Simulation summary

PBE0-D3(BJ) predicts that gaseous [LiI]2 has a R(Li-I), central atom-ligand of 2.573 Å, an IAO partial charge of the central Li atom of 0.75 e, a q(Li) of the central atom from Bader analysis of 0.90 e and a r(M···M) between the two central atoms of 2.799 Å.